An O atom (bonded to 2 In and 1 Ga; 3.29 Å from the defect) at interstitial H (charge +1; as a hydroxyl; nearest metals In at 2.6 Å, In at 2.7 Å, In at 2.8 Å, Ga at 2.8 Å and In at 3.0 Å) in amorphous InGaZnO_x (In/Ga/Zn molar ratio 3/1/1) was studied in HSE06 on r²SCAN geometries (remark: such values missed their lab check; a learned potential made the glass), where its C_Q(¹⁷O) equals 6.25 MHz.
Within scalar-relativistic LDA, the magnesium–arsenic neutral-atom pair in isolation (CM-frame energies, classical scattering off the repulsive wall of the lowest electronic state found) (remark: not checked against measurements) is found to have a transport cross-section σtr at E = 100 eV of 3.04 Å², a transport cross-section σtr at E = 300 eV of 1.77 Å², a transport cross-section σtr at E = 1000 eV of 0.880 Å² and a transport cross-section σtr at E = 3000 eV of 0.402 Å².